Simulation summary

Calculations on one NH3 molecule in amorphous SiO2 of low density with PBE0-D3(BJ) on r2SCAN+rVV10 geometries (remark: not checked against measurements; the glass is a bond-switching model; in some cells the top is approximate, as no saddle converged, or what the saddle joins is unconfirmed, or a lower path may be missing, or one of the path's saddles is unconfirmed, so the barrier may be too low) yield a median of ETS − E_gas for permeation over 5 cells (TS: highest point of the easiest path through the glass, gas: free-gas reference state) of -0.16 eV and a median diffusion barrier over 5 cells (highest point on the lowest-barrier path through the glass, relative to the lowest-energy site) of 0.67 eV.

With rev-vdW-DF2 on r2SCAN+rVV10 geometries, we obtain for one triplet O2 molecule in amorphous Al2SiO5 (remark: not checked against measurements; a learned potential made the glass; the search can miss sites where the gas takes an electron or reacts) a median of ETS − E_gas for permeation over 5 cells (TS: highest point of the easiest path through the glass, gas: free-gas reference state) of 2.40 eV.

With PBE0-D3(BJ) on r2SCAN+rVV10 geometries, we obtain for one H2 molecule in vitreous Si2N2O (remark: not checked against measurements; a learned potential made the glass) a median of ETS − E_gas for permeation over 5 cells (TS: highest point of the easiest path through the glass, gas: free-gas reference state) of 1.06 eV and a median diffusion barrier over 5 cells (highest point on the lowest-barrier path through the glass, relative to the lowest-energy site) of 1.18 eV.

Calculations on one CO2 molecule in amorphous hydrogenated silicon carbide (a-SiC:H) containing 42 at.% hydrogen (Si40C44H60 model) with rev-vdW-DF2 on r2SCAN+rVV10 geometries (remark: not checked against measurements; the glass is a bond-switching model; for the intact gas, which may also react with the glass; in some cells the barrier is only a lower bound for its path) yield a median of ETS − E_gas for permeation over 5 cells (TS: highest point of the easiest path through the glass, gas: free-gas reference state) of 1.90 eV and a median diffusion barrier over 5 cells (highest point on the lowest-barrier path through the glass, relative to the lowest-energy site) of 1.69 eV.

Calculations on one HF molecule in amorphous Si40O40N18C10H14 cell representing SiOCN with 11 at.% H (at one cell's bottleneck, in a ring of 7 Si, 2 N and 5 O atoms, centred 1.57 Å from the nearest atom of the undisturbed glass, closest contact H to O 1.43 Å) with PBE0-D3(BJ) on r2SCAN+rVV10 geometries (remark: not checked against measurements; the glass is a bond-switching model; for the intact gas, which may also react with the glass) yield an overall permeation barrier along the optimal minimum-energy path (MEP) through the glass, referenced to the isolated gas species of 0.93 eV and a percolation barrier for diffusion through the glass, measured from the deepest site of 1.50 eV.

With r2SCAN on r2SCAN+rVV10 geometries, we obtain for one Ar atom in porous organosilicate glass (SiCOH) with a CH3:Si ratio of 2:3 (Si27C18O45H54 model) (at one cell's bottleneck, centred 2.81 Å from the nearest atom of the undisturbed glass, closest contact Ar to H 2.88 Å) (remark: not checked against measurements; the glass is a bond-switching model; the top is approximate, as no saddle converged) an overall permeation barrier along the optimal minimum-energy path (MEP) through the glass, referenced to the isolated gas species of -0.01 eV and a percolation barrier for diffusion through the glass, measured from the deepest site of 0.04 eV.

With r2SCAN on r2SCAN+rVV10 geometries, we obtain for one Kr atom in vitreous ZrO2 (at one cell's bottleneck, in a ring of 5 Zr and 5 O atoms, centred 1.12 Å from the nearest atom of the undisturbed glass, closest contact Kr to O 2.48 Å) (remark: not checked against measurements; a learned potential made the glass; bonds of the glass change; one of the path's saddles is unconfirmed, so the barrier may be too low; a lower path may be missing) an overall permeation barrier along the optimal minimum-energy path (MEP) through the glass, referenced to the isolated gas species of 6.28 eV and a percolation barrier for diffusion through the glass, measured from the deepest site of 4.25 eV.

Calculations on one CH4 molecule in a-SiCN:H with 39 at.% H (modeled as Si36N22C28H54) (at one cell's bottleneck, centred 1.97 Å from the nearest atom of the undisturbed glass, closest contact H to H 1.91 Å) with r2SCAN+rVV10 (remark: not checked against measurements; the glass is a bond-switching model; one of the path's saddles is unconfirmed, so the barrier may be too low) yield an overall permeation barrier along the optimal minimum-energy path (MEP) through the glass, referenced to the isolated gas species of 0.66 eV, a percolation barrier for diffusion through the glass, measured from the deepest site of 0.87 eV and a zero-point energy (ZPE) correction to the energy barrier for permeation of 0.11 eV.

With r2SCAN+rVV10, we obtain for one Kr atom in carbon-doped oxide (SiCOH) with one CH3 for every three Si (amorphous Si30C10O55H30 model) (at one cell's bottleneck, in a ring of 12 Si and 12 O atoms, centred 1.58 Å from the nearest atom of the undisturbed glass, closest contact Kr to H 2.65 Å) (remark: not checked against measurements; the glass is a bond-switching model) an overall permeation barrier along the optimal minimum-energy path (MEP) through the glass, referenced to the isolated gas species of 0.63 eV, a percolation barrier for diffusion through the glass, measured from the deepest site of 0.94 eV and a zero-point energy (ZPE) correction to the energy barrier for permeation of 0.01 eV.

With r2SCAN on r2SCAN+rVV10 geometries, we obtain for one H2O molecule in amorphous Ta2O5 (at one cell's bottleneck, centred 1.58 Å from the nearest atom of the undisturbed glass, closest contact H to O 1.45 Å) (remark: not checked against measurements; a learned potential made the glass; bonds of the glass change; for the intact gas, which may also react with the glass; the gas reacts beyond the saddle; one of the path's saddles is unconfirmed, so the barrier may be too low; a lower path may be missing) an overall permeation barrier along the optimal minimum-energy path (MEP) through the glass, referenced to the isolated gas species of 1.80 eV and a percolation barrier for diffusion through the glass, measured from the deepest site of 2.34 eV.

With r2SCAN on r2SCAN+rVV10 geometries, we obtain for one triplet O2 molecule in carbon-doped oxide (SiCOH) with one CH3 per Si (amorphous Si22C22O33H66 model) (at one cell's bottleneck, centred 1.83 Å from the nearest atom of the undisturbed glass, closest contact O to H 2.51 Å) (remark: not checked against measurements; the glass is a bond-switching model; the search can miss sites where the gas takes an electron or reacts; the top is approximate, as no saddle converged) an overall permeation barrier along the optimal minimum-energy path (MEP) through the glass, referenced to the isolated gas species of 0.17 eV and a percolation barrier for diffusion through the glass, measured from the deepest site of 0.23 eV.

Calculations on one Ne atom in fluorinated silica glass (SiOF) at 7 at.% F (simulated as Si36F8O68) (at one cell's bottleneck, in a ring of 8 Si and 8 O atoms, centred 2.38 Å from the nearest atom of the undisturbed glass, closest contact Ne to O 2.58 Å) with PBE0-D3(BJ) on r2SCAN+rVV10 geometries (remark: not checked against measurements; the glass is a bond-switching model) yield an overall permeation barrier along the optimal minimum-energy path (MEP) through the glass, referenced to the isolated gas species of 0.16 eV and a percolation barrier for diffusion through the glass, measured from the deepest site of 0.23 eV.

Calculations on one Cl2 molecule in phosphosilicate glass (PSG) with P:Si = 1:8 (Si32P4O74 model) with r2SCAN on r2SCAN+rVV10 geometries (remark: not checked against measurements; the glass is a bond-switching model; in some cells what the saddle joins is unconfirmed, or the top is approximate, as no saddle converged, or the gas only turns or shifts at the saddle) yield a median of ETS − E_gas for permeation over 5 cells (TS: highest point of the easiest path through the glass, gas: free-gas reference state) of 1.94 eV and a median diffusion barrier over 5 cells (highest point on the lowest-barrier path through the glass, relative to the lowest-energy site) of 1.65 eV.

Calculations on one Ar atom in SiO2 (amorphous, Si:OH = 6:1, model formula Si36O75H6) (at one cell's bottleneck, in a ring of 10 Si and 10 O atoms, centred 0.64 Å from the nearest atom of the undisturbed glass, closest contact Ar to H 2.32 Å) with r2SCAN+rVV10 (remark: not checked against measurements; the glass is a bond-switching model) yield an overall permeation barrier along the optimal minimum-energy path (MEP) through the glass, referenced to the isolated gas species of 1.79 eV, a percolation barrier for diffusion through the glass, measured from the deepest site of 2.04 eV and a zero-point energy (ZPE) correction to the energy barrier for permeation of 0.02 eV.

Calculations on one H2 molecule in x = 1.5 composition of a-SiOₓ modeled by Si44O66 (at one cell's bottleneck, in a ring of 10 Si and 9 O atoms, centred 2.51 Å from the nearest atom of the undisturbed glass, closest contact H to O 2.22 Å) with r2SCAN+rVV10 (remark: not checked against measurements; the glass is a bond-switching model) yield an overall permeation barrier along the optimal minimum-energy path (MEP) through the glass, referenced to the isolated gas species of 0.03 eV, a percolation barrier for diffusion through the glass, measured from the deepest site of 0.17 eV and a zero-point energy (ZPE) correction to the energy barrier for permeation of 0.07 eV.

With PBE0-D3(BJ) on r2SCAN+rVV10 geometries, we obtain for one He atom in vitreous InGaZnO4 (at one cell's bottleneck, in a ring of 3 Ga, 1 Zn and 4 O atoms, centred 1.67 Å from the nearest atom of the undisturbed glass, closest contact He to O 2.05 Å) (remark: not checked against measurements; a learned potential made the glass) an overall permeation barrier along the optimal minimum-energy path (MEP) through the glass, referenced to the isolated gas species of 1.39 eV and a percolation barrier for diffusion through the glass, measured from the deepest site of 0.95 eV.